hydroxylated monoclinic HfO$_{2}$(-111) surface (2.3 terminal OH/nm², 2.3 bridging OH/nm²), surface Hf atom (bonded to 6 O, and to O of the adsorbate; 1.8 Å below the adsorbate-free surface's top heavy atom; one of 2 alike) beside reacted CO2 (turned into CHO3 (with OH from the slab, on Hf)), coverage 0.76 per nm² by PBEsol ΔSCF on r²SCAN+rVV10 geometries (remark: its lab check passed, but had no case like this; other products may be lower; less sure for a transition metal in a compound) => XPS chemical shift of Hf 4f7/2 from the substrate component 0.11 eV
bare TiN(100), Hf atom (in Cl2Hf; bonded to 2 Cl, and to N of the surface) of the adsorbed product of the step HfCl3* → HfCl2* + Cl* (earlier: HfCl4 dissociates at its bond to Cl), coverage 0.86 per nm² by RPBE ΔSCF on r²SCAN+rVV10 geometries (remark: not checked against measurements; the product may have lower forms; less sure for a transition metal in a compound) => Hf 4f7/2 binding energy shift relative to Hf bonded to 4 Cl in gas-phase HfCl$_{4}$, with the work function of the adsorbate-free surface added -6.22 eV
bare Mo(110) surface, Hf atom (bonded to 4 N, and to Mo of the surface) of intact adsorbed Hf(NMe2)4, coverage 0.89 per nm² by PBEsol ΔSCF on r²SCAN+rVV10 geometries (remark: not checked against measurements; less sure for a transition metal in a compound) => core-level Hf 4f7/2 binding-energy shift (relative to Hf bonded to 4 N in gaseous Hf(NMe2)4, after adding the adsorbate-free surface's work function) -0.28 eV
silanol-terminated SiO$_{2}$ (α-cristobalite, (101) face) with 4.9 single ≡Si–OH sites per nm², Hf atom (in C6H18HfMgN3O; bonded to O and 3 N) of the adsorbed product of the step Mg-O-H* + Hf(NMe2)4 → Mg-O-Hf(NMe2)3* + HNMe2 (earlier: MgCp2 binds at O-H and loses Cp as CpH, then H2O replaces the grafted group's Cp with OH, releasing CpH), coverage 0.61 per nm² by r²SCAN ΔSCF on r²SCAN+rVV10 geometries (remark: not checked against measurements; the product may have lower forms; less sure for a transition metal in a compound) => BE(Hf 4f7/2) − BE(Hf 4f7/2, Hf bonded to 4 N in gaseous Hf(NMe2)4) 0.70 eV, initial-state part of the Hf 4f7/2 shift (relative to Hf bonded to 4 N in gaseous Hf(NMe2)4) 1.02 eV, final-state (screening) part of the Hf 4f7/2 shift (relative to Hf bonded to 4 N in gaseous Hf(NMe2)4) -0.32 eV
uncovered, distorted (100) face of TaN in its cubic phase, Hf atom (bonded to 3 N and 5 C, and to N of the surface) of intact adsorbed HfCp(NMe2)3, coverage 0.65 per nm² by PBEsol ΔSCF on r²SCAN+rVV10 geometries (remark: not checked against measurements; the thin slab distorts; the surface is metastable, as it has a lower form; the slab is probably too thin, so it may be 0.4 eV off; a bond of the surface opens; less sure for a transition metal in a compound) => core-level Hf 4f7/2 binding-energy shift (relative to Hf bonded to 3 N and 5 C in gaseous HfCp(NMe2)3, after adding the adsorbate-free surface's work function) -1.17 eV
(0001) face of beta-Si$_{3}$N$_{4}$ bearing 6.0 NH$_{2}$ and 6.0 NH species per square nanometre, Hf atom (in C9H17HfN2; bonded to 2 N and 5 C, and to N of the surface) of the adsorbed product of the step N-H* + HfCp(NMe2)3 → N-Hf(C5H5)(NMe2)2* + HNMe2, coverage 0.67 per nm² by r²SCAN ΔSCF on r²SCAN+rVV10 geometries (remark: not checked against measurements; the product may have lower forms; less sure for a transition metal in a compound) => Hf 4f7/2 CLS (reference: Hf coordinated to 3 N and 5 C in a free CpHf(NMe2)3 molecule) -0.67 eV, initial-state part of the Hf 4f7/2 shift (relative to Hf bonded to 3 N and 5 C in gaseous HfCp(NMe2)3) 0.14 eV, final-state (screening) part of the Hf 4f7/2 shift (relative to Hf bonded to 3 N and 5 C in gaseous HfCp(NMe2)3) -0.81 eV
gaseous hafnium tetrafluoride (HfF4), Hf atom (bonded to 4 F), isolated molecule by RPBE ΔSCF on r²SCAN+rVV10 geometries (remark: its lab check passed, but lacked some of these elements; less sure for a transition metal in a compound) => Hf 4f7/2 CLS relative to Hf coordinated to 4 Cl in an isolated HfCl$_{4}$ molecule 0.89 eV
bare W(110) surface, Hf atom (bonded to 4 N) of intact adsorbed Hf(NMe2)4, coverage 0.88 per nm² by PBEsol ΔSCF on r²SCAN+rVV10 geometries (remark: not checked against measurements; at best metastable, as a reacted form is lower; less sure for a transition metal in a compound) => core-level Hf 4f7/2 binding-energy shift (relative to Hf bonded to 4 N in gaseous Hf(NMe2)4, after adding the adsorbate-free surface's work function) -0.17 eV
hydroxylated α-Al2O3(0001), with 15.3 bridging OH per nm², Hf atom (bonded to 4 O, and to O of the surface) of intact adsorbed Hf(OEt)4, coverage 0.73 per nm² by r²SCAN ΔSCF on r²SCAN+rVV10 geometries (remark: not checked against measurements; less sure for a transition metal in a compound) => core-level Hf 4f7/2 binding-energy shift (relative to Hf bonded to 4 O in gaseous Hf(OEt)4) -0.49 eV, initial-state part of the Hf 4f7/2 shift (relative to Hf bonded to 4 O in gaseous Hf(OEt)4) 0.35 eV, final-state (screening) part of the Hf 4f7/2 shift (relative to Hf bonded to 4 O in gaseous Hf(OEt)4) -0.84 eV
clean RuAl(110), Hf atom (in Cl3Hf; bonded to 3 Cl, and to 2 Ru and Al of the surface) of reacted HfCl4 (split into Cl3Hf (on Al and Ru) and Cl (on Al and Ru)), coverage 1.00 per nm² by r²SCAN ΔSCF on r²SCAN+rVV10 geometries (remark: not checked against measurements; other products may be lower; less sure for a transition metal in a compound) => Hf 4f7/2 binding energy shift relative to Hf bonded to 4 Cl in gas-phase HfCl$_{4}$, with the work function of the adsorbate-free surface added -3.97 eV, initial-state (IS) shift of the Hf 4f7/2 core-electron binding energy from that of Hf attached to 4 Cl in gaseous HfCl$_{4}$, corrected by adding the adsorbate-free surface's work function -1.14 eV, core-hole relaxation component of the hafnium 4f7/2 binding energy shift relative to Hf bonded to 4 Cl in an isolated HfCl$_{4}$ molecule, vacuum-aligned by adding the work function of the adsorbate-free slab -2.83 eV
MgO(111) after surface hydroxylation, with 13.1 OH/nm² in bridging positions, Hf atom (in Cl3Hf; bonded to 3 Cl, and to 3 O of the surface) of the adsorbed product of the step O-H* + HfCl4 → O-HfCl3* + HCl, coverage 1.09 per nm² by HSE06 ΔSCF on r²SCAN+rVV10 geometries (remark: not checked against measurements; the product may have lower forms; less sure for a transition metal in a compound) => Hf 4f7/2 CLS relative to Hf coordinated to 4 Cl in an isolated HfCl$_{4}$ molecule -4.89 eV
bare Cu(111) surface, Hf atom (bonded to 2 Cl and 10 C) of intact adsorbed HfCp2Cl2, coverage 1.14 per nm² by PBEsol ΔSCF on r²SCAN+rVV10 geometries (remark: not checked against measurements; a charge-transfer final state, so the main line may lie higher; less sure for a transition metal in a compound) => core-level Hf 4f7/2 binding-energy shift (relative to Hf bonded to 2 Cl and 10 C in gaseous HfCp2Cl2, after adding the adsorbate-free surface's work function) -0.99 eV